Computed values

According to transition-state theory on rev-vdW-DF2//r2SCAN+rVV10, the ligand transfer F* + SiHCl(CH3)2 → H* + SiFCl(CH3)2, which hands H to a top In atom (originally bonded to 6 F) on InF3(01-12) (1.17 nm² cell) (remark: r2SCAN+rVV10 missed its lab check on barriers; other bonds change too) has a log10 of the reaction rate per free site (s⁻¹) from the gas at 1 Torr and 150 °C of 2.4, a log10 of the reaction rate per free site (s⁻¹) from the gas at 1 Torr and 250 °C of 2.0 and a log10 of the reaction rate per free site (s⁻¹) from the gas at 1 Torr and 350 °C of 1.8.
According to r2SCAN+rVV10, the band of the scissor of CH2 bonded to C and S (one mode per cell) at the reacting site after the step EtSH → SEt* + H* (EtSH dissociates at a bond to H) on bare W(110) surface (1.1 nm² per periodic cell) (remark: such values missed their lab check in r2SCAN+rVV10; the product may have lower forms) has an ω_harm of 1444 cm^-1.
According to ωB97M-V/SMD//B3LYP-D4, the aqueous HO2⁻ etch step that breaks the Si-O bond of the SiO2 model cluster Si(OSiH3)(OH)F-OSiH3 but not the etchant's O-O bond (explicit solvation by 3 further H2O, 1 mol dm⁻³ etchant, by an associative mechanism) (remark: this method missed its lab check; the change with temperature is unreliable) has a Gibbs free energy barrier at 80 °C (largest rise from the reactants or any preceding minimum) of 69.7 kJ/mol and a log10 of the per-bond transition state theory rate in s⁻¹ at 80 °C in 1 M etchant of 2.6.
At the RPBE//rev-vdW-DF2 level, SiH3CH3 adsorbed on Ru/Si-terminated CsCl-type RuSi(110) precovered with 2.1 tmm per nm² (0.97 nm² cell, tmm: trimethylenemethane) (remark: the same calculation in rev-vdW-DF2 missed its lab check on clean surfaces; it may split as it lands) shows a binding energy to the surface (negative if bound) of -0.62 eV and a weakening of adsorption relative to the clean surface (positive if weaker) of 0.27 eV.
According to HSE06 ΔSCF, an N atom (bonded to 1 Ge at 1.92 Å and 3 Ga at 1.96 to 2.02 Å; bonded to the added Ge; 1.5 Å into the GaN from the interface at the Ga face (0001) of GaN) at a Ga dangling bond (backed by three N) with Ge in place of the Ga (charge +1; spin moment 1 μB; 0.9 Å into the GaN from the interface at the Ga face (0001) of GaN) in a stack of Al2SiO5 on (0001) GaN (remark: atoms' shifts narrowly missed their lab check; one small model of the interface; the mean of any spin-split line) has a N 1s CLS vs. the same atom with the defect absent of 1.06 eV.
According to ωB97M-V/SMD//B3LYP-D4, wet-chemical Si-H bond oxidation by aqueous PAA (peracetic acid) in a SiH2(SiH3)-H cluster representing silicon (single-step oxidation in 1 M etchant, 3 extra water molecules treated explicitly) (remark: this method missed its lab check) has a G_rel of the reactant complex (RC) at 25 °C, with the infinitely separated reactants set to zero of 24.6 kJ/mol, a free-energy barrier relative to infinitely separated reactants, Si-O forms, H-O forms, Si-H breaks, O-O breaks, H transfer, 25 °C of 141.8 kJ/mol and a ΔGPC relative to isolated reactants (T = 25 °C) of -391.8 kJ/mol.
At the hybrid DFT (HSE06) level, the Sc-vacancy pair (Sc_Hf–V_O) in o-hafnium oxide (Pca21) (charge +2, spin 1/2, on the O site with 3 Hf at a mean 2.10 Å, about C1 symmetry, nucleus: Hf with 7 O at 2.03 to 2.24 Å, 2.24 Å from the atom with the most spin) (remark: the electron may be partly the host's own; the isotropic part lacks core polarization) shows a smallest-magnitude principal value of the ¹⁷⁷Hf hyperfine tensor of -14.5 MHz, a ¹⁷⁷Hf principal hyperfine coupling constant (middle by magnitude) of -15.6 MHz and a ¹⁷⁷Hf A-tensor eigenvalue of largest magnitude of -17.0 MHz.
At the HSE06+D3(BJ)//r2SCAN+rVV10 level, a single Re adatom on Si(111), with one CH3 on each top Si atom (unreacted with the surface) (remark: the same calculation in r2SCAN+rVV10 missed its lab check; rests on an intact structure that is metastable against reacting with the surface) shows a single-atom adsorption strength relative to the gas-phase atom (higher = more strongly bound) of 0.30 eV.
At the r2SCAN on r2SCAN+rVV10 geometries level, a surface N atom (bonded to 3 Ga, and to C of the adsorbate; 0.1 Å below the adsorbate-free surface's top heavy atom) beside intact adsorbed HCOOH on bare GaN(10-10) surface (adsorbed at a surface density of 1.01 × 10¹⁴ per cm²) (remark: at best metastable, as a reacted form is lower) shows a ground-state Bader charge of N of -1.44 e and a Bader charge of N with the core hole (hole charge included) of -1.26 e.
At the r2SCAN on r2SCAN+rVV10 geometries level, a Si atom (in Cl2HSi; bonded to H and 2 Cl, and to O of the surface) of reacted SiH2Cl2 (split into Cl2H2OSi (with OH from the slab, with no bond to the surface) and H (on Ge)) on (2×1)-reconstructed Ge(100) surface with one Ge–OH and one Ge–H per dimer, all Ge–OH on the same side of the row (adsorbed at a surface density of 0.78 × 10¹⁴ per cm²) (remark: other products may be lower) shows a ground-state Bader charge of Si of 2.91 e, a Bader charge of Si with the core hole (hole charge included) of 2.52 e and a core-hole-induced increase in the adsorbate's Bader electron count (overestimates CT) of 0.25.
At the TASK level, C on O's site with added H near the interface of amorphous HfO2 on amorphous In3GaZn2O8 (0.5 Å into the amorphous In3GaZn2O8 from interface 1) (remark: one site in one model; one charge is only metastable; the glass itself may hold the carrier; the passivant doesn't stay bonded at the defect; includes a wider rearrangement of the stack; the same calculation in HSE06 missed its lab check) shows a +3/+2 CTL referenced to the VBM of amorphous In3GaZn2O8 of 2.34 eV.
According to LAK on r2SCAN geometries, an O atom (bonded to 3 Ga at 1.87 to 1.94 Å) in amorphous Ga2O3 (defect-free, quenched sample 6) (remark: such values missed their lab check; a learned potential made the glass) has a ¹⁷O NMR quadrupolar coupling parameter C_Q of 6.01 MHz.
According to hybrid DFT (HSE06), a Ga dangling bond (backed by two As and one O) with Si in place of the Ga near the interface of Al2O3 on cation-terminated In0.5Ga0.5As(001) (0.3 Å into the In0.5Ga0.5As from interface 2, the lower cation-terminated (001) face of In0.5Ga0.5As against Al2O3) (remark: one site in one model) has a net spin magnetic moment in charge state +1 of 1 μ_B, a nearest-neighbour distance of the Si atom (Si–O), q = +1 of 1.623 Å, an IAO atomic charge of Si for the defect in charge state +1 of 0.71 e and a maximum Hirshfeld spin moment on a single atom (Si), charge state +1 of 0.50 μ_B.
According to r2SCAN on r2SCAN+rVV10 geometries, intact adsorbed AlMe2Cl on amorphous Si3N4 terminated with 4.3 F and 4.3 NH per nm² (adsorbed at a surface density of 0.86 × 10¹⁴ per cm²) (remark: one small patch, and a learned potential made the glass; the surface is metastable, as it has a lower form) has a vacuum level (VL) shift due to the adsorbate, referenced to the adsorbate-free surface of 0.95 eV.
At the hybrid DFT (HSE06) level, the Sn-vacancy pair (Sn_Si–V_Si) in α-quartz silica (P3221) (spin-polarized, total moment 1 μB at charge state -1 and 0 μB at charge state -2, not the lowest-energy structure but a metastable one at charge state -2) (remark: the same atoms are lower as another defect; it has rearranged away from the named sites; one vibration describes it poorly; such barriers missed their lab check, and real ones can be far lower) shows an Eb,n (classical, CC diagram, q = -1 before capture) of 2.37 eV and a ΔEb for e⁻ capture (Marcus), initial charge state -1 of 0.76 eV.
At the harmonic transition-state theory on optB88-vdW//rev-vdW-DF2 level, the surface step CH3CCCCH2(ads) → CH3CC(ads) + CH2C(ads) on Al/Rh-terminated RhAl(110) with a preadsorbed AlCl coverage of 4.9 nm⁻² (slab cell with a surface area of 1.01 nm²) (remark: the same calculation in rev-vdW-DF2 missed its lab check on clean surfaces' barriers) shows a log₁₀(k_−1/s⁻¹), reverse step, per site with θ = 1 for each reacting adsorbate, T = 300 °C of 3.1.